First-principles data

| formula | space group | system | functional | work function [eV] |
|---|---|---|---|---|
| C3 Sc2 Ti1 | P-3m1, #164 | (10-11) face | DFT (r2SCAN) | 3.71 |
| Ge1 Se2 | R-3m, #166 | (0001) face | r2SCAN+rVV10 | 5.84 |
| O4 Ta1 Ti1 | Cmm2, #35 | (100) face | DFT (r2SCAN) | 4.22 |
| Co1 Re1 Y1 | Imma, #74 | (103) face | DFT (r2SCAN) | 3.72 |